crystal  case  functional  Bader charge of the reacting W atom at the transition state [e]  Bader charge of the reacting N atom at the transition state [e]  Bader charge of the reacting H atom at the transition state [e]
clean (110) facet of W  reaction pyrrole → NC4H4* + H* (by N-H scission), 1.13 nm² surface unit cell  r2SCAN+rVV10  0.38  -1.03  0.04